an interstitial O2 molecule in amorphous In-Zn oxide (In:Zn = 1:1), at a site beside a void where it rests at charge 0 as a triplet O2 molecule, with O bonded to no metal, and O bonded to no metal, Fermi level at the conduction band minimum, against O2 gas
functional: HISS
remark: a learned potential made the glass; not checked against measurements, and a related check on crystals missed; without dispersion; one site in one model
formation energy (charge 0): 0.86 eV
formation energy (charge -1): 0.53 eV
formation energy (charge -2): -0.18 eV